DFT results

formula & symmetry & system & method & result \\
\hline
SrAgAl3Ga3 & No. 99 & biaxially strained by -1.5% in the (100) plane & AM05 & density of states within about 0.2 eV of the Fermi level 0.248 states/eV per atom \\
WCo4Rh4 & No. 8 & biaxially strained by +2% in the (100) plane & PBEsol & density of states within about 0.2 eV of the Fermi level 1.334 states/eV per atom; spin polarisation near the Fermi level -34.54 %; largest spin moment on one atom 1.471 μB; mean in-plane stress, positive in tension 9.339 GPa \\
NpCuPO & P4/nmm & - & r²SCAN & density of states within about 0.2 eV of the Fermi level 0.419 states/eV per atom; spin polarisation near the Fermi level 89.03 %; largest spin moment on one atom 3.156 μB \\
MnFe2Ge3 & Cmmm & - & PBEsol+SOC & density of states within about 0.2 eV of the Fermi level 0.664 states/eV per atom; largest spin moment on one atom 2.062 μB; largest orbital moment on one atom, in size 0.050 μB \\